Crystal; Symmetry; Case; Functional; Remark; Result
amorphous In-Ga-Zn oxide (In:Ga:Zn = 1:3:2); -; "O atom (bonded to 1 In, 1 Ga and 1 Zn; 2.70 Å from the defect) at interstitial H (charge -1; as H on metal; nearest metals Zn at 1.7 Å, Zn at 1.7 Å, Zn at 2.4 Å, Zn at 3.1 Å and In at 3.1 Å)"; HSE06 on r2SCAN geometries; "such values missed their lab check; a learned potential made the glass; usually not the lowest form at this charge"; nuclear quadrupole coupling constant C_Q of ¹⁷O 4.44 MHz
cubic Li₂PtGa; F4̄3m; averaged over orientations, single crystal with fully diffuse surfaces; r2SCAN + a Boltzmann size-effect model; "not checked against measurements; its bulk resistivity comes from a calculation that missed its lab check"; "thin-film resistivity at 295 K and 5 nm thickness 16.7 μΩ-cm; thin-film resistivity at 295 K and 10 nm thickness 12.7 μΩ-cm; thin-film resistivity at 295 K and 20 nm thickness 10.5 μΩ-cm; thin-film resistivity at 295 K and 50 nm thickness 9.27 μΩ-cm"
Lu:ZrO₂ in the antipolar Pbca phase, 18.8 cation% Lu, with compensating V_O on 4.69% of O sites; -; stress-free, one quasi-random Zr26Lu6O61 cell; r2SCAN meta-GGA; "not checked against measurements; the polar phase is strongly distorted; a more distorted form of the stress-free antipolar phase is lower"; energy relative to the polar orthorhombic Pca2_1 phase -2.3 meV per formula unit
substitutional defect Au_Se in an unsupported 2H-WSe₂ sheet one monolayer thick; -; -; rev-vdW-DF2; "a lower bound, as the guest's own compounds aren't counted; not checked against measurements"; "formation energy in charge state 0, W-rich conditions, with Au in equilibrium with fcc Au 2.47 eV; formation energy in charge state 0, Se-rich conditions, with Au in equilibrium with fcc Au 3.21 eV"
B2 TiRh; -; -; HSE06 hybrid DFT; "not checked against measurements; the lattice has imaginary phonons at 295 K in one or more functionals; this method has a lower state, which isn't used"; "spin-summed Fermi surface area 54.5 Å⁻²; vF (Fermi-surface average) 4.98 ×10⁵ m/s; Fermi-level DOS per atom 1.10 states/(eV atom)"
H₂* + Cl* → HCl* + H* on an Si-terminated tetragonal-phase MoSi₂(112) slab; -; -; optB88-vdW//rev-vdW-DF2; not checked against measurements; ΔE_rxn (species adsorbed separately) 0.80 eV
monoclinic IGZO (InGaZnO₄); P2/m; Fe interstitial, with its cations ordered, in the lowest form on its migration path; r2SCAN meta-GGA; "the supercell may bias an open shell's anisotropy; not checked against measurements"; "min eig(Pij), elastic dipole tensor, q = +3, EF − E_VBM = 0 (positive for expansion) 9.9 eV; middle of the three eigenvalues of the elastic dipole P, charge state q = +3, Fermi level pinned at the VBM, P > 0 for expansion 18.1 eV; P1 in the +3 charge state for EF = Ev (elastic dipole principal values ordered P1 ≥ P2 ≥ P3, positive for dilatation of the crystal) 42.4 eV"
gaseous CF3CHO; -; name: trifluoroacetaldehyde; CCSD(T)//ωB97X-D3(BJ); not checked against measurements; E(neutral) − E(anion) at the anion's equilibrium geometry 0.93 eV
reaction GeH₂I(g) + e⁻ → GeHI⁺(g) + H⁻(g) + e⁻; -; -; B2GP-PLYP-D3(BJ)//ωB97X-D3(BJ); not checked against measurements; thermodynamic threshold (T = 0 K) 10.22 eV
cubic titanium nitride (TiN); Fm3̄m; (153) facet, unreconstructed, vicinal to N-ended (111), second lowest-energy edge termination in PBEsol at midway chemical potentials, whose least coordinated atom is N with 2 neighbours, stoichiometric; DFT (PBEsol); "not checked against measurements; may include a rearrangement that the flat terrace's cell can't make"; E_surf (chemical potentials midway between the pure elements' limits) 3.94 J/m²
the reaction MoO(CH3)Cl3* + H* → MoOCl3* + CH4* on Mo(111); -; -; rev-vdW-DF2; "this method missed its lab check; only an estimate, as no saddle converged; a reactant or product has no intact minimum; further bonds break past the saddle"; activation energy relative to the separately adsorbed reactants 0.34 eV
W; Im-3m; interstitial H at the 1/2⟨111⟩ edge dislocation, Burgers vector 1/2⟨111⟩, line along ⟨112⟩, glide plane (110), one defect per 7.7 Å of line; r2SCAN on PBEsol geometries; this method missed its lab check; dislocation binding energy Eb (Eb > 0 means attraction) 0.88 eV
HfO₂:Y (Pca2₁, 6.25% cation-site substitution, 1.56% of O sites vacant for charge balance); -; (001) film at -2% biaxial strain, one quasi-random Hf30Y2O63 cell, single domain, axis 1 the long one and 3 along the polarization as counted from fluorite; DFT (PBEsol); not checked against measurements; "33 component of the piezoelectric stress tensor e -0.75 C m⁻²; 31 component of the piezoelectric stress tensor e -0.65 C m⁻²; 32 component of the piezoelectric stress tensor e -1.39 C m⁻²; 15 component of the piezoelectric stress tensor e 0.02 C m⁻²; 24 component of the piezoelectric stress tensor e 0.79 C m⁻²"
cubic calcium fluoride (CaF₂); Fm3̄m; fluorite-type structure, in tension along [100], other stresses relaxed; r2SCAN meta-GGA; past the first instability in r2SCAN; "E_strain at tensile strain ε = 42.5% 835.2 meV per atom; E_strain at tensile strain ε = 45% 918.5 meV per atom; E_strain at tensile strain ε = 47.5% 1003.6 meV per atom; E_strain at tensile strain ε = 50% 1090.0 meV per atom; E_strain at tensile strain ε = 52.5% 1177.6 meV per atom; E_strain at tensile strain ε = 55% 1265.9 meV per atom"
the aqueous equilibrium [Cu(H2O)6]²⁺ + C2H3N ⇌ [Cu(C2H3N)(H2O)4]²⁺ + 2 H2O; -; ligand, in any protonation state: acetonitrile; r2SCAN-D4/SMD//B3LYP-D4 with 12 explicit outer waters; "the same calculation in ωB97M-V/SMD missed its lab check; the method's mean absolute error on like measurements is 1.9 log units"; log stability constant (log₁₀ K) at 25 °C 3.0
bare Ru(0001); -; "C atom (in C8H10ORu; bonded to O and Ru, and to 2 Ru of the surface) of reacted RuCpEt(CO)2 (split into C8H10ORu (on Ru) and CO (on Ru)), coverage 0.99 per nm²"; RPBE ΔSCF on r2SCAN+rVV10 geometries; "not checked against measurements; other products may be lower"; core-level C 1s binding-energy shift (relative to C bonded to O and Ru in gaseous RuCpEt(CO)2, after adding the adsorbate-free surface's work function) -2.00 eV
gaseous AlI3; -; -; rev-vdW-DF2//r2SCAN+rVV10; only r2SCAN+rVV10 has a lab check's verdict; dimerisation energy per dimer, negative if bound -1.01 eV
initially bare AlN(10-10), after replacing 1.1 N per nm² by 3 Cl each; -; reaction N(surface) + 3/2 Cl2(g) → 3 Cl(surface) + 1/2 N2(g), 0.93 nm² cell; HSE06//r2SCAN+rVV10; not checked against measurements; mean energy of reaction for building up this coverage from zero -6.84 eV
anatase polymorph of TiO₂ with 1 Ga and 1 V incorporated substitutionally at Ti sites for every 8 formula units; -; lowest arrangement found, stress-free, space group P-42m, the ideal anatase cell's axes a ≤ b, single domain at 0 K and fixed strain; DFT (PBEsol); the same calculation in r2SCAN+rVV10 missed its lab check; "large-signal permittivity along b over ±1 MV/cm 61.6; P(1 MV/cm) − P(0) along b 5.37 μC cm⁻²; b-axis energy storage density (ESD) at 1 MV/cm 2.66 J/cm³"
dissociation of adsorbed MoO₂(NH₂)Cl into adsorbed MoO₂(NH)Cl and H on Mo/N-terminated β-Mo₂N(001); -; -; harmonic transition-state theory on r2SCAN+rVV10//rev-vdW-DF2; the same calculation in rev-vdW-DF2 missed its lab check on barriers; "lg(k_fwd/s⁻¹) at 200 °C -2.4; lg(k_fwd/s⁻¹) at 300 °C 0.4; lg(k_fwd/s⁻¹) at 400 °C 2.3"
cubic hafnium nitride (HfN); Fm3̄m; randomly distributed substitutional B on N sites, 2.9 per 100 lattice sites, or 6% of the N sites, atoms at rest, averaged over directions; LDA + Kubo-Greenwood on PBEsol geometries; not checked against measurements; "residual electrical resistivity 4.8 μΩ-cm; specific residual resistivity of the defects ρ0/c 1.7 μΩ cm per % of sites"
tetragonal CaZn₂Al₂; I4/mmm; r2SCAN structure; HSE06 + Boltzmann transport with a constant mean free path; the same calculation in r2SCAN missed its lab check; "normal Hall coefficient at 295 K (low field along a, negative for n-type conduction) 1.11 ×10⁻¹⁰ m³/C; ordinary part of the weak-field Hall coefficient at 295 K for H//c (RH < 0 if electron-like) 2.53 ×10⁻¹⁰ m³/C; ordinary RH at 295 K (low-field limit, directional average, negative if electron-like) 1.58 ×10⁻¹⁰ m³/C"
one Mn atom adsorbed on freestanding graphene with an SW defect; -; -; r2SCAN+rVV10; this method missed its lab check; "binding energy at the most stable site, relative to the free atom (positive = bound) 1.10 eV; energy of the transition state for crossing the sheet, with the free atom as zero 2.39 eV; most favorable site energy measured from bulk manganese 2.36 eV; formation energy of the pass-through transition state, referenced to bulk Mn 5.85 eV; most favourable site energy, adatom on the perfect sheet taken as zero -0.69 eV; energy difference between the penetration transition state and an adatom on the pristine sheet, positive if the transition state is higher 2.80 eV"
aqueous conversion of [Ba(C2H4NO2)(H2O)8]⁺ (tricapped trigonal prismatic, singlet, ligand bound by 1 carboxyl O) to [Ba(C2H4NO2)(H2O)7]⁺ (dodecahedral, singlet, ligand bound by 1 carboxyl O); -; "balanced by liquid water; ligand, in any protonation state: glycinate"; ωB97M-V/SMD//B3LYP-D4 with 12 explicit outer waters and a learned potential's vibrations; "not checked against measurements; unsure by about 10 kJ/mol"; ΔG° at 25 °C 13.0 kJ/mol